According to DFT-HSE06, a C dangling bond (three Si back bonds) near the interface of SiO2 with the polar faces of 4H-SiC (in the 4H-SiC, 1.0 Å away from interface 2 with SiO2, C face (000-1)) (remark: one site in one model; one charge is only metastable; this method failed its lab check) has a +1/0 CTL referenced to the 4H-SiC VBM of -0.19 eV.